Computed values

Within r2SCAN ΔSCF, an O atom (of a hydroxyl; neighbours Zn at 2.02 Å (which has 4 O), Zn at 2.06 Å (4 O), Zn at 2.10 Å (4 O); H at 0.972 Å; 0.97 Å from the defect) at interstitial H (charge -1; as a hydroxyl; nearest metals Zn at 2.4 Å, Zn at 2.5 Å, Zn at 2.6 Å, In at 3.3 Å and Ga at 3.4 Å) in low-density amorphous InGaZnO4 (5.53 g/cm³) (remark: a learned potential made the glass; it may ionize in a larger cell; metals trap two of the electrons, and in HSE06 such forms are almost never as stable as charge +1; includes a lasting rearrangement of the glass; without the cell's charged background, about 0.2 eV higher per unit of positive charge) is found to have a core-level O 1s binding-energy shift (relative to its element's mean in the defect-free film) of 2.42 eV.